Simulation summary

When anti-aligned bilayer HfSe₂ under interlayer sliding (initial stacking AbC AcB, final stacking AbC BaC) (P_⊥ = 8 GPa, sites bottom → top, anions uppercase) is calculated with r2SCAN+rVV10 (remark: not checked against measurements), the energy per unit length of a shear soliton (FK model) is 1.425 eV/nm, the line energy of a tensile domain wall in the Frenkel-Kontorova model is 2.230 eV/nm and the domain wall width w_tensile (FK model) is 3.42 nm. When anti-aligned bilayer HfS₂ under interlayer sliding (initial stacking AbC AcB, final stacking AbC BaC) (registry given bottom first, anions in caps) is calculated with rev-vdW-DF2 (remark: not checked against measurements; sensitive to the choice of valence shells), the energy per unit length of a shear soliton (FK model) is 0.659 eV/nm, the line energy of a tensile domain wall in the Frenkel-Kontorova model is 1.024 eV/nm and the domain wall width w_tensile (FK model) is 7.42 nm. We ran rev-vdW-DF2 on parallel-stacked bilayer MoS₂ along the AbA BcB → AbA CaC sliding path (registry given bottom first, anions in caps) (remark: not checked against measurements; sensitive to the choice of valence shells) and found that its energy per unit length of a shear soliton (FK model) is 0.960 eV/nm, its line energy of a tensile domain wall in the Frenkel-Kontorova model is 1.551 eV/nm and its domain wall width w_tensile (FK model) is 6.19 nm. When an antiparallel bilayer of PtSe2 sliding from AbC AcB to AbC BaC stacking (under a vertical pressure of 1 GPa, sites lettered from the bottom, anions in capitals) is calculated with rev-vdW-DF2 (remark: not checked against measurements; sensitive to the choice of valence shells), the energy per unit length of a shear soliton (FK model) is 1.064 eV/nm, the line energy of a tensile domain wall in the Frenkel-Kontorova model is 1.771 eV/nm and the domain wall width w_tensile (FK model) is 3.87 nm.